* tetragonal HfCoNiSi2 (I-4m2, #119): DFT (PBEsol) density of states within about 0.2 eV of the Fermi level 0.574 states/eV per atom, spin polarisation near the Fermi level 3.72 %, largest spin moment on one atom 0.556 μB
* zircon-type YAsO4 (I41/amd, #141): DFT (PBEsol) formation energy -2.48 eV per atom
* NaAgSc2Te4 (P4/mmm), Br substituting for Te (next to 2 Ag and 4 Sc), 1 in 16: DFT (PBE) density of states within about 0.4 eV of the Fermi level 0.304 states/eV per atom
* rhombohedral Mg2AsBr (R3m, #160): DFT (PBEsol) elastic constant C33 29.34 GPa, elastic constant C44 7.95 GPa
* monoclinic Si3GeSn2 (Cm, #8): r2SCAN meta-GGA (remark: doubtful: it includes the strain energy of another functional's geometry) formation energy 0.12 eV per atom
* bcc W(111) surface, 21.1-Å-thick slab: PET-MAD-S 1.6 (machine-learned potential) surface energy 4.00 J/m²; vs experiment: W (Im-3m): mean surface energy = 2.8 J/m² (solid-vapor surface)
* tetragonal CsO2 (I4/mmm, #139), Rb(Cs), 1-in-8 replacement: PET-OMat-S (machine-learned potential) substitution energy 0.13 eV
* tetragonal Ge2Si (I-4m2, #119), Bi(Ge) (next to 4 Ge), 1-in-20 replacement: r2SCAN meta-GGA lattice constant a 3.979 Å, lattice constant c 16.91 Å, mean distance from the doped site to its 4 nearest neighbours 2.705 Å, change in volume per atom 2.540 %
* trigonal CaZn2As2(11-20) surface (P-3m1, #164), 6.3-Å-thick slab: DFT (PBE) surface energy 0.64 J/m²
* rhombohedral LaCo2Ge(11-20) surface (R-3m, #166), 8.1-Å-thick slab: r2SCAN meta-GGA surface energy 1.43 J/m²
* RbAuO (I4/mmm), F substituting for O, 8.33% F: DFT (PBEsol) calculated widest gap near the Fermi level 0.777 eV, calculated gap between filled and empty levels 0.348 eV
* orthorhombic HFeSe2(100) surface (Pnma, #62), 17.9-Å-thick slab: DFT (PBEsol) (remark: doubtful) work function 4.98 eV